Crystal, Space group, Functional, Calculated VBM–CBM gap [eV]
Hf4S4Se3Te, P3m1, HSE06+D3(BJ), 0.00